Computed values

r2SCAN+rVV10 predicts that single Ir atom on freestanding monolayer 1H-MoS2 with a top-and-bottom S pair both substituted by O (at the transition state for passing through) has a shortest Ir-Mo distance of 2.31 Å and a deformation energy of the sheet of 7.21 eV.